formula; space group; theory; magnetization M [Bohr magnetons per atom]
trigonal GeMo2Si3N8; P3m1; DFT (r2SCAN); 0.0
tetragonal SrY2Fe2O7; P42/mnm; r2SCAN+U; 0.0
orthorhombic TaWN2; Pmmn; DFT (r2SCAN); 0.0
trigonal CsPbBiF6; P3m1; PBE0; 0.0
Li8SnAs; P6/mmm; DFT (PBE); 0.0
monoclinic YTiTaO6; Pc; DFT (r2SCAN); 0.0
rhombohedral NaCa3OsO6; R-3c; DFT (r2SCAN); 0.0
monoclinic Rb2FeGaO4; Pc; r2SCAN+U; 0.0